First-principles data

When MoPt₃ [I4/mmm] is calculated with DFT (r2SCAN), the shear modulus is 125 GPa and the modulus of elasticity is 327 GPa.

We ran r²SCAN+U+rVV10 on CrWO₆ [P1̄] and found that its shear modulus is 41 GPa and its modulus of elasticity is 96 GPa.

We ran r²SCAN+rVV10 on KBa2PCl2 [P63/mmc] and found that its shear modulus is 14 GPa and its modulus of elasticity is 36 GPa.

When Mg₂Ti₃Fe₂ [I4/mmm] is calculated with DFT (r2SCAN), the shear modulus is 42 GPa and the modulus of elasticity is 107 GPa.

When GdO₂ [C2/m] is calculated with r²SCAN+rVV10, the shear modulus is 61 GPa and the modulus of elasticity is 162 GPa.

We ran DFT (r2SCAN) on Sc₂InGa₂ [P4/mbm] and found that its shear modulus is 54 GPa and its modulus of elasticity is 134 GPa.

When HfSnS₃ [Pnma] is calculated with r²SCAN+rVV10, the shear modulus is 39 GPa and the modulus of elasticity is 102 GPa.

When Li₄₇MoO₂₃N [Pm] is calculated with DFT (r2SCAN), the shear modulus is 44 GPa and the modulus of elasticity is 109 GPa.